Calculated properties

SnPt2Ca2 (space group C2/m) by DFT (r2SCAN) -> DOS within ~0.4 eV of E_F 0.435 states/eV per atom
Ti4HfN (space group P-1), neutral titanium vacancy (13-fold site), 36-atom cell, μ_i = μ_i(pure element) by DFT (PBEsol) -> formation energy E_f 3.11 eV
ordered Zr0.4Ti0.6O (space group C2/m) by MACE-MPA-0 (machine-learned potential) -> S-wave velocity of the polycrystalline material 3.614 km/s, Debye temperature from elastic wave velocities 522.8 K
SnIn3 (space group Pm-3m) by DFT (r2SCAN) -> volume 26.6 Å³/atom
Ga5Zn2Ti5 (space group C2/m), neutral titanium vacancy (next to 6 Ga, 2 Ti and 4 Zn), 36-atom supercell by optPBE-vdW -> DOS within ~0.4 eV of E_F 0.670 states/eV per atom
TaTiBa2O6 (space group Fm-3m), hafnium at the tantalum position, substituted fraction x = 1/4 by DFT (r2SCAN) -> a 8.119 Å, average distance from the impurity site to the 6 nearest atoms 2.088 Å, ΔV/V (per-atom volumes) 0.698 %
Sr8N4O (001) surface (space group F-43m), 16.2 Å thick film by rSCAN (remark: doubtful: it includes the strain energy of another functional's geometry) -> surface energy σ 0.47 J/m^2
L21 InPt2Sc (110) surface, 9.2 Å thick film by hybrid DFT (HSE06) (remark: doubtful) -> workfunction 4.12 eV
Zn4CdSe2Te3 (11-20) surface (space group R3m), 8.4 Å thick film by DFT (r2SCAN) -> electron affinity χ 3.53 eV
WV2O5N (space group Pc), far pair by OFR2 (remark: doubtful: it includes the strain energy of another functional's geometry) -> E_int of the pair (< 0 for attraction) -0.056 eV
AlRhFeHf (110) surface (space group F-43m), 10.8 Å thick film by DFT (LDA) -> net magnetization 0.14 Bohr magnetons per atom
Pt3SSe3Te2 (space group Cm), (010) surface, 3.9 Å film by DFT (r2SCAN) (remark: doubtful: it includes the strain energy of another functional's geometry) -> surface energy σ 0.45 J/m^2
Ni4Mn3Fe (space group I4/mmm) by hybrid DFT (HSE06) (remark: doubtful: it includes the strain energy of another functional's geometry) -> formation enthalpy -0.24 eV/atom
LaRuAsO (space group P4/nmm), (100) surface, 4.1 Å film by DFT (PBEsol) -> surface energy σ 1.41 J/m^2
Sr8Sb5Te (space group I-4), Ge substituting for Sb (site 1 of 2), 1 in 10 by r2SCAN+SOC -> DOS within ~0.4 eV of E_F 0.487 states/eV per atom
In2GaAlAs4 (space group P-4m2), neutral Ga vacancy, 32-atom cell, from the pure elements by DFT (r2SCAN) -> formation energy E_f 3.69 eV
Cd3ZnSe4 (space group Pm) by DFT (r2SCAN) -> a 6.959 Å, b 4.238 Å, lattice parameter c 7.385 Å
Ni2Y2O5 (space group P42/m) by DFT (PBEsol) -> bulk modulus K 173 GPa
HfCo2Al (space group Fm-3m), neutral Hf vacancy, 32-atom cell, from the pure elements by DFT (PBEsol) -> formation energy E_f 4.12 eV
Ca2AuGe2 (space group C2/m), (010) surface, 6.6 Å film by optB88-vdW -> workfunction 3.89 eV
IrSnSe (space group P21/c), (100) surface, 11.8 Å film by DFT (LDA) -> electron affinity χ 4.17 eV
Zr3Hf3GeSi2 (space group P-62m) by PET-MAD-S 1.6 (machine-learned potential) -> volume 19.5 Å³/atom
CoAg (space group P3m1), Pb substituting for Ag (site 1 of 2), 1 in 18 by DFT (r2SCAN) (remark: doubtful) -> net μ_spin per cell 34.41 Bohr magnetons
Cr2Sr3O8 (space group C2) by HSE12s -> calculated highest occupied to lowest unoccupied eigenvalue gap 2.939 eV, largest local spin magnetic moment μ_spin 1.007 Bohr magnetons